C3 Re1 W2 [P$\bar{6}$2c], (11$\bar{2}$0) surface plane by r²SCAN => surface energy 3.62 J/m²
Fe1 S1 Se1 [Pmn2$_1$], (021) surface plane, spin-unpolarized by r²SCAN+rVV10 (remark: may be polar) => surface energy 1.34 J/m²
ordered ZnTe$_{0.125}$Se$_{0.875}$ [F$\bar{4}$3m], (100) surface plane by r²SCAN => surface energy 0.55 J/m²
akimotoite (magnesium metasilicate), (10$\bar{1}$1) surface plane by r²SCAN => surface energy 1.28 J/m²
Al3 La3 Li1 Se14 Y3 [P1], (001) surface plane by r²SCAN+rVV10 => surface energy 0.66 J/m²
Al1 Ga1 O4 Si1 [Pna2$_1$], (010) surface plane by r²SCAN => surface energy 0.86 J/m²
LuAlTeO6 [P312], (11-22) surface by r²SCAN => surface energy 1.50 J/m²
Al1 B4 Mg1 [Immm], (103) surface plane by r²SCAN => surface energy 2.02 J/m²
orthorhombic YFeO3 [Pnma], (121) surface by r²SCAN+U => surface energy 1.34 J/m²
BaPt2S3 [P41212], (201) surface by r²SCAN (remark: may be polar) => surface energy 0.91 J/m²
O6 Rb1 Sb1 W1 [Ima2], (112) surface plane by r²SCAN (remark: may be polar) => surface energy 1.08 J/m²
LiAl2Ti2NbO10 [Amm2], (100) surface by r²SCAN (remark: may be polar) => surface energy 1.36 J/m²
B2 C2 Ca1 [I4/mcm], (001) surface plane by r²SCAN (remark: may be polar) => surface energy 1.88 J/m²
Au3 P6 Si3 Sn2 [I$\bar{4}$3m], (110) surface plane by r²SCAN (remark: may be polar) => surface energy 0.70 J/m²
Ni3 O6 Si1 [R3], (01$\bar{1}$2) surface plane by r²SCAN+U (remark: may be polar) => surface energy 1.42 J/m²
Be1 Co2 S4 [Fd$\bar{3}$m], (110) surface plane, spin-unpolarized by r²SCAN => surface energy 1.10 J/m²